Simulation summary

r2SCAN run on Ge5C in I-4m2, neutral H interstitial, 30-atom cell finished: density of states within about 0.4 eV of the Fermi level = 0.150 states/eV per atom
PBE run on InVO3 in R32, F incorporated on the O sublattice (2-fold site), x_F = 4.17% finished: density of states within about 0.4 eV of the Fermi level = 0.443 states/eV per atom, spin polarisation near the Fermi level = 95.74 %, net spin moment of the cell = 16.95 μB, largest spin moment on one atom = 1.611 μB
PBE run on WMoCuAl5 in P4/mmm, neutral Mo on the Al site (next to 8 Al and 4 W), 32 atoms per supercell finished: density of states within about 0.4 eV of the Fermi level = 0.302 states/eV per atom
PBE run on Ga3V3N8 in P-6, C incorporated on the N sublattice (next to 3 V), substitution level 1/16 (remark: doubtful) finished: density of states within about 0.4 eV of the Fermi level = 0.125 states/eV per atom
PBEsol run on orthorhombic PdS2 finished: density of states within about 0.4 eV of the Fermi level = 0.120 states/eV per atom
PBEsol run on ordered NiGa0.5Al0.5 in P4/mmm, Si incorporated on the Ga sublattice, x_Si = 25% finished: density of states within about 0.4 eV of the Fermi level = 0.410 states/eV per atom
PBE run on Li2PdAl in F-43m, neutral Li on the Pd site, 32 atoms per supercell (remark: doubtful) finished: density of states within about 0.4 eV of the Fermi level = 0.366 states/eV per atom
PBE run on TaMoSe2Te2 in P1 (remark: doubtful) finished: density of states within about 0.4 eV of the Fermi level = 0.512 states/eV per atom
PBEsol run on Ta5NbN6 in P-62m finished: density of states within about 0.4 eV of the Fermi level = 0.123 states/eV per atom, energy of mixing from TaN and NbN in the P-62m structure = -1.951 meV/atom
WC run on NiP in Pbca, (010) slab, film 6.9 angstroms in thickness finished: density of states within about 0.4 eV of the Fermi level = 0.471 states/eV per atom
LAK run on CaMgNi4 in F-43m, In substituting for Mg, 1 in 4 finished: density of states within about 0.4 eV of the Fermi level = 0.853 states/eV per atom
PBE run on PtInGa in F-43m, Sn incorporated on the Ga sublattice, substitution level 1/8 finished: density of states within about 0.4 eV of the Fermi level = 0.450 states/eV per atom
r2SCAN run on HfTi2NbN4 in P-1, neutral Ti-on-Nb antisite, 32-atom cell finished: density of states within about 0.4 eV of the Fermi level = 0.396 states/eV per atom
revTPSS run on Si5PC2 in Cm, large pair separation finished: density of states within about 0.4 eV of the Fermi level = 0.177 states/eV per atom
LDA run on Rb2AgBiBr6 in P4/mmm (remark: doubtful) finished: density of states within about 0.4 eV of the Fermi level = 0.115 states/eV per atom
AM05 run on Co2NiSi6 in P-3m1 finished: density of states within about 0.4 eV of the Fermi level = 0.240 states/eV per atom
r2SCAN run on Hf4Zr4SiCN6 in P2/m finished: density of states within about 0.4 eV of the Fermi level = 0.299 states/eV per atom
r²SCAN+SOC run on NaTh3 in Pm-3m, neutral missing Na atom, 32 atoms per supercell finished: density of states within about 0.4 eV of the Fermi level = 1.334 states/eV per atom
PBEsol run on SnSi4C in P3m1, neutral missing Si atom (next to 3 C and 1 Si), (0001) biaxial strain ε = -1.6% (indexed on the ordered crystal's axes), 24 atoms per cell finished: density of states within about 0.4 eV of the Fermi level = 0.254 states/eV per atom
rev-vdW-DF2 run on NbWMo2S8 in Pmm2 finished: density of states within about 0.4 eV of the Fermi level = 0.230 states/eV per atom
PBE run on FeCoPtNi in R3m finished: density of states within about 0.4 eV of the Fermi level = 1.108 states/eV per atom, spin polarisation near the Fermi level = -66.23 %, largest spin moment on one atom = 2.764 μB
optB88-vdW run on Ge3Sb2Se6 in R3m finished: density of states within about 0.4 eV of the Fermi level = 0.188 states/eV per atom
PBE run on Sr2CaHg3 in P-3m1 finished: density of states within about 0.4 eV of the Fermi level = 0.640 states/eV per atom
PBE run on WP2 in Cmc21 finished: density of states within about 0.4 eV of the Fermi level = 0.190 states/eV per atom
RPBE run on TaNbN2 in P321 (remark: doubtful) finished: density of states within about 0.4 eV of the Fermi level = 0.129 states/eV per atom
r2SCAN run on CaMg14Mn in Amm2, neutral C interstitial, 32-atom cell finished: density of states within about 0.4 eV of the Fermi level = 0.427 states/eV per atom, spin polarisation near the Fermi level = -5.48 %, largest spin moment on one atom = 4.126 μB
r²SCAN+rVV10 run on Zr in Cmcm, biaxially strained by -1.5% in the (10-10) plane finished: density of states within about 0.4 eV of the Fermi level = 0.948 states/eV per atom
PBE run on IrRh4Al5 in P4/m, Ga incorporated on the Al sublattice (next to 8 Rh), substitution level 1/15 (remark: doubtful) finished: density of states within about 0.4 eV of the Fermi level = 0.282 states/eV per atom
WC run on Si2GeC in P-4m2 finished: density of states within about 0.4 eV of the Fermi level = 0.191 states/eV per atom
LDA run on Pt4NiSi5 in P3m1, Al incorporated on the Si sublattice (site 2 of 5), x_Al = 20% finished: density of states within about 0.4 eV of the Fermi level = 0.371 states/eV per atom
LDA run on ZrTi3NbN5 in I4mm, S incorporated on the N sublattice (next to 1 Nb and 5 Ti), x_S = 20% finished: density of states within about 0.4 eV of the Fermi level = 0.422 states/eV per atom
PBE run on full-Heusler Co2FeSi (remark: doubtful) finished: density of states within about 0.4 eV of the Fermi level = 0.722 states/eV per atom, spin polarisation near the Fermi level = -45.74 %